r²SCAN run on Np₂SrBaN₆ (I222) finished: formation energy per atom = -1.16 eV/atom
r2SCAN+rVV10 run on half-Heusler PtTiSb finished: total magnetic moment per atom = 0.33 Bohr magnetons per atom
r2SCAN+rVV10, for the best-conducting or the mean polarisation run on BaMg2In2 (I4/mmm) (remark: above a zero of ε1 at 1.39 eV that is too damped to count) finished: lowest plasmon excitation energy (polarization-averaged or polarized along the best-conducting direction) = 10.32 eV
r²SCAN run on CdGeN₂ (I4̄2d) finished: static ε_r = 11.7
AMSET (r2SCAN's bands fitted to HSE06's, with spin-orbit coupling) run on tetragonal PbTiO3 (P4mm), temperature: 300, bands: hse06, carriers: holes, doping: 19 finished: Seebeck coefficient calculated with AMSET at 300 K and a hole concentration of 10¹⁹ cm⁻³ = 238 uV/K, (S²σ)_max for hole doping (AMSET, T = 300 K) = 12.4 μW/(cm K²), figure of merit zT at 300 K and optimal hole doping, using an assumed value of κ_l = 0.28
r²SCAN run on Cr₂NiSe₂S₂ (Imma) finished: formation energy per atom = -0.80 eV/atom
r²SCAN run on AlCuTi₆ (Pm3̄) finished: D_calc = 4.91 g/cc, E_hull (compound itself excluded from the hull) = 56 meV atom⁻¹, cohesion energy = 4.59 eV/atom, electronic density of states at the Fermi level N(E_F) = 0.94 per eV per atom
HSE06 run on BiAu₂Cs₄P (Amm2) finished: calculated smallest direct gap = 1.71 eV
r²SCAN run on Sc₂LuLaO₆ (Pmn2₁) finished: total magnetic moment per atom = 0.00 Bohr magnetons per atom
r²SCAN run on IrScTe (F4̄3m) finished: D_calc = 9.68 g/cc, E_hull (compound itself excluded from the hull) = 73 meV atom⁻¹, cohesion energy = 5.49 eV/atom
r2SCAN+rVV10 run on In₂Te₃Se₂ (C2/m) finished: volume per atom = 33.0 A^3/atom
r²SCAN run on BaPb₂As₂O₈ (R3̄m) finished: total magnetic moment per atom = 0.00 Bohr magnetons per atom
r²SCAN run on TiOF₂ (Pm) (remark: without LO-TO splitting) finished: maximum zone-center phonon frequency (no LO-TO splitting) = 963 cm-1
r2SCAN, of the electrons alone, at long wavelengths run on ZnBeLi₂As₂ (P4̄m2) finished: refractive index = 2.993, birefringence = 0.369
r2SCAN, for one domain at 0 K run on Zn3In2O6 (R3m) finished: abs(d_33) = 3.9 pC/N
r2SCAN+rVV10 run on Tl2Ni3IrTe6 (P-3m1) finished: volume per atom = 23.9 A^3/atom